1. Li2TiWO6 [R3]: DFT (PBEsol) (remark: without LO-TO splitting) maximum zone-center phonon frequency (no LO-TO splitting) 824 1/cm